* MgV3O8 (space group C2/c): r2SCAN+U elastic constant (C44) 38.1 GPa, elastic constant (C55) 37.0 GPa, elastic constant (C66) 72.7 GPa, elastic constant (C15) -1.3 GPa, elastic constant (C25) 3.3 GPa, elastic constant (C35) 7.8 GPa
* ordered Hf0.75Ti0.25Fe2 (space group R3m): DFT-r2SCAN elastic constant (C11) 287 GPa, elastic constant (C12) 89.1 GPa, elastic constant (C13) 79.2 GPa, elastic constant (C33) 296 GPa, elastic constant (C44) 87.7 GPa, elastic constant (C14) -14.3 GPa
* orthorhombic NdCoO3 (space group Pnma): r2SCAN+U elastic constant (C11) 284 GPa, elastic constant (C12) 91.9 GPa, elastic constant (C13) 168 GPa, elastic constant (C22) 380 GPa, elastic constant (C23) 147 GPa, elastic constant (C33) 351 GPa
* MgV4Ir5 (space group P4/mmm): DFT-r2SCAN elastic constant (C11) 477 GPa, elastic constant (C12) 77.1 GPa, elastic constant (C13) 165 GPa, elastic constant (C33) 333 GPa, elastic constant (C44) 136 GPa, elastic constant (C66) 79.7 GPa
* YRu2GaC (space group Cmcm): DFT-r2SCAN elastic constant (C11) 204 GPa, elastic constant (C12) 130 GPa, elastic constant (C13) 146 GPa, elastic constant (C22) 285 GPa, elastic constant (C23) 118 GPa, elastic constant (C33) 245 GPa
* SbP4O12 (space group P-1): DFT-r2SCAN elastic constant (C11) 69.0 GPa, elastic constant (C12) 6.4 GPa, elastic constant (C13) 25.9 GPa, elastic constant (C22) 60.7 GPa, elastic constant (C23) 30.8 GPa, elastic constant (C33) 93.4 GPa
* Sm2As4O9 (space group P-1): DFT-r2SCAN elastic constant (C45) -0.1 GPa, elastic constant (C46) 4.4 GPa, elastic constant (C56) -3.9 GPa
* Cs6Fe2O5 (space group Cm): r2SCAN+U+rVV10 elastic constant (C11) 56.6 GPa, elastic constant (C12) 26.2 GPa, elastic constant (C13) 25.5 GPa, elastic constant (C22) 53.7 GPa, elastic constant (C23) 20.5 GPa, elastic constant (C33) 50.4 GPa